Computed values

monoclinic ZrO2 [P21/c], barium at the zirconium position (Ba(Zr)), spin state with total moment 0 μB for defect charge 0 and 1 μB for defect charge -1 by DD-r2SCAN (remark: one charge is never the lowest (negative U)) → mass-weighted displacement ΔQ between the charge states (0/-1) 4.00 amu^½ Å, largest displacement of an atom between the charge states (0/-1) 0.45 Å
dissociation of adsorbed HCOOH into adsorbed COOH and H on Rh(100) by RPBE//rev-vdW-DF2 → activation barrier from the adsorbed reactant 0.56 eV, energy of the transition state relative to the gas-phase reactant 0.39 eV
cubic Y2O3, antimony at the yttrium position (Sb(Y)), 6-fold O-coordinated Y site, mean distance 2.28 Å, total magnetic moment 0 μB for q = 0 and 1 μB for q = -1, metastable configuration for q = -1 by DD-r2SCAN (remark: one charge is never the lowest (negative U)) → mass-weighted displacement ΔQ between the charge states (0/-1) 6.49 amu^½ Å, largest displacement of an atom between the charge states (0/-1) 0.52 Å
Q³ α-cristobalite SiO2(101) surface (4.9 SiOH nm⁻²), band of the O-H stretch of weakly hydrogen-bonded OH bonded to Si (one mode per cell) at the reacting site after the step O-SiMe3* + SiH2Cl2 → O-SiH2Cl* + SiMe3Cl (earlier: SiMe3(NMe2) binds at O-H and loses NMe2 as HNMe2), A_cell = 1.6 nm² by PBEsol (remark: such values missed their lab check in r2SCAN+rVV10; the product may have lower forms) → harmonic wavenumber 3579 cm-1
ZnSe [F-43m], Na on Zn's site at the Zn core of the 30° Shockley partial, Burgers vector 1/6⟨112⟩, line along ⟨110⟩, glide plane (111), core structure: glide set, unreconstructed, one defect per 16.0 Å of line by HSE06 on r2SCAN geometries (remark: the same calculation in r2SCAN missed its lab check in Si; includes the potential of a charged line, which depends on the cell) → binding energy to the dislocation (positive if they attract, charge -1) 0.97 eV
amorphous indium gallium oxide (In:Ga = 2:1 in atomic ratio) with interstitial oxygen, site hosting a peroxide anion at net defect charge 0, cation–O distances 1.92 Å (Ga) and 2.18 Å (In) for one atom, 2.15 and 2.26 Å (both In) for the other by HSE06 (remark: a learned potential made the glass; not checked against measurements, and a related check on crystals missed; a single hole may be bound too weakly; one site in one model) → effective correlation energy U -0.93 eV
heterostructure of monolayer HfS2 on polar monolayer CuGaP2Se6, (√3×√3)R30° on (1×1), polar layer strained to fit, with HfS2 on its Cu-bearing face and its dipole pointing toward that face by rev-vdW-DF2 with spin-orbit coupling (remark: not checked against measurements) → valence band maximum relative to the vacuum above (at Γ in the supercell's folded zone) -5.519 eV, share of the valence band maximum on layer 1 from the bottom 100 %, share of the valence band maximum on layer 2 from the bottom 0.00 %, conduction band minimum relative to the vacuum above (at M in the supercell's folded zone) -5.350 eV, share of the conduction band minimum on layer 1 from the bottom 2 %, share of the conduction band minimum on layer 2 from the bottom 98 %
H-terminated Si(100)-(2×1) (one H per dimer atom), band of the symmetric C-H stretch of CH3 bonded to C (mixed with the antisymmetric C-H stretch of CH3 bonded to O; 2 modes per cell) at the reacting site after the step Si-H* + Hf(MeCp)2Me(OMe) → Si-Hf(MeCp)2(OMe)* + CH4, A_cell = 1.2 nm² by r2SCAN+rVV10 (remark: the product may have lower forms) → harmonic wavenumber (intensity-weighted mean) 3014 cm-1, anharmonic wavenumber (Morse estimate) 2883 cm-1, harmonic wavenumber with D in place of H 2168 cm-1
Cl-terminated Ge(001)-(2×1) except at the reaction site, reaction Si3H8(g) → Si2H5* + SiH3* (dissociative adsorption) at the two atoms of one dimer (bare Ge and bare Ge), lateral cell area of 2.56 nm² by HSE06-D3(BJ)//r2SCAN+rVV10 (remark: r2SCAN+rVV10 missed its lab check on barriers; one fragment hasn't reached its own site) → activation barrier (from the adsorbed state) 0.39 eV, overall barrier (largest rise from any state to a later one) 0.39 eV
HfZrO4 [Pc], gallium at the hafnium position next to fluorine at the oxygen position (Ga(Hf)–F(O)), polar orthorhombic phase, Hf and Zr in alternate (001) planes, charge +1, spin 1/2, on the O site with 2 Hf and 1 Zr at a mean 2.11 Å, about C1 symmetry, nucleus: O with 1 Ga at 1.95 Å and 2 Zr at 2.05 to 2.20 Å, 2.76 Å from the atom with the most spin by r2SCAN on HSE06 geometries (remark: a lower, rearranged state exists) → quadrupole coupling eQVzz/h of ¹⁷O -2.97 MHz, net spin on the atom (in its Voronoi cell) 0.036 electrons
hexagonal La2O3, cobalt at the lanthanum position (Co(La)), spin state with total moment 4 μB for defect charge 0 and 3 μB for defect charge -1 by HISS → mass-weighted displacement ΔQ between the charge states (0/-1) 2.34 amu^½ Å, largest displacement of an atom between the charge states (0/-1) 0.16 Å
homogeneous gas-phase protolytic reaction between W(OH)3Br2 and H2O producing W(OH)4Br and HBr by ωB97M-V//ωB97X-D3(BJ) (remark: this method missed its lab check on activation energies; strong spin-orbit coupling is left out) → transition-state enthalpy at 298 K (relative to the separated reactants, doublet path, step 1 of 2) -14.6 kJ/mol